Crystal, Space group, System, Functional, Substitution energy [eV]
TaHfSe₄, "P6̄m2, no. 187", "As at the Se position (AsSe) (next to 3 Hf), 1 out of 16", PBE+D3(BJ), 2.08
ordered W₀.₅Mo₀.₅SSe, "P3m1, no. 156", "Sc at the Mo position (ScMo), 1 out of 4", MACE-MPA-0+D3(BJ) (machine-learned potential), -0.59